Computed values

- trigonal MoWS2Te2 in P3m1, No. 156, P incorporated on the S sublattice (P_S) (next to 3 W), 25% P substitution: PBE+D3(BJ) a-axis lattice constant 3.315 angstrom, cell parameter along the c axis 12.66 angstrom, mean distance between the dopant and its 3 nearest neighbours 2.409 angstrom, ΔV_atom/V_atom -0.681 %
- monoclinic Zr3Hf3N4 in Cm, No. 8, O incorporated on the N sublattice (O_N) (site 4 of 4), 12.5% O substitution: GGA-PBEsol a-axis lattice constant 15.65 angstrom, unit cell dimension b 3.215 angstrom, cell parameter along the c axis 5.566 angstrom, mean distance between the dopant and its 6 nearest neighbours 2.307 angstrom, ΔV_atom/V_atom 0.121 %
- hexagonal MoTaSe4 in P-6m2, No. 187, vanadium incorporated on the Mo sublattice, -0.75% biaxial strain in the (0001) plane, 1/4 doping: PBE+D3(BJ) a-axis lattice constant 3.328 angstrom, cell parameter along the c axis 12.64 angstrom, mean distance between the dopant and its 6 nearest neighbours 2.490 angstrom, ΔV_atom/V_atom -0.555 %
- stannite Cu2MnSnS4 in I-42m, Br substituting for S, 12.5% Br: GGA-PBE a-axis lattice constant 5.616 angstrom, cell parameter along the c axis 11.03 angstrom, mean distance between the dopant and its 4 nearest neighbours 2.827 angstrom, ΔV_atom/V_atom 5.170 %
- rock salt ScN in Fm-3m, No. 225, S incorporated on the N sublattice (S_N), 1 out of 16: GGA-PBEsol a-axis lattice constant 4.518 angstrom, mean distance between the dopant and its 6 nearest neighbours 2.402 angstrom, ΔV_atom/V_atom 3.050 %
- tetragonal La2H5 in I4_1/amd, No. 141: GGA-PBEsol a-axis lattice constant 5.509 angstrom, cell parameter along the c axis 11.24 angstrom
- MgLi2In in I4/mmm: GGA-PBE a-axis lattice constant 4.750 angstrom, cell parameter along the c axis 6.712 angstrom, mass density 3.355 g/cm³, average distance from each atom to its closest neighbor 2.908 angstrom, average distance between Li and its 8 nearest neighbours 2.908 angstrom
- MnP2O6 in P-31m: GGA-PBEsol a-axis lattice constant 4.526 angstrom, cell parameter along the c axis 4.688 angstrom
- tetragonal LuNaO2 in I4_1/amd, No. 141: GGA-PBE a-axis lattice constant 4.532 angstrom, cell parameter along the c axis 10.05 angstrom, mass density 7.399 g/cm³, average distance from each atom to its closest neighbor 2.237 angstrom, shortest nearest-neighbor distance 2.222 angstrom
- NbSSe, 2D form: GGA-PBEsol a-axis lattice constant 3.362 angstrom, out-of-plane distance between the outermost atoms 3.220 angstrom
- tetragonal ZrHf3CN3 in I4mm, No. 107: GGA-PBE a-axis lattice constant 4.576 angstrom, cell parameter along the c axis 9.178 angstrom
- Sn2S2SeTe in P3m1: PBE+D3(BJ) a-axis lattice constant 3.794 angstrom, cell parameter along the c axis 12.14 angstrom
- dhcp Al, Pb at a substitutional site (Pb_Al) (site 2 of 2), 1 out of 36: GGA-PBE a-axis lattice constant 2.880 angstrom, cell parameter along the c axis 9.511 angstrom, mean distance between the dopant and its 12 nearest neighbours 2.994 angstrom, ΔV_atom/V_atom 3.035 %
- Fe3CoB4 in Imm2: GGA-PBEsol a-axis lattice constant 2.893 angstrom, unit cell dimension b 2.915 angstrom, cell parameter along the c axis 14.71 angstrom, mass density 7.222 g/cm³, average distance from each atom to its closest neighbor 1.949 angstrom, average distance between Co and its 7 nearest neighbours 2.097 angstrom
- pyrochlore La2Ti2O7 in Fd-3m: r2SCAN meta-GGA a-axis lattice constant 10.43 angstrom
- CsCl-type RbI in Pm-3m, No. 221, Cs incorporated on the Rb sublattice (Cs_Rb), 1 out of 16: GGA-PBEsol a-axis lattice constant 4.364 angstrom, mean distance between the dopant and its 8 nearest neighbours 3.820 angstrom, ΔV_atom/V_atom 0.776 %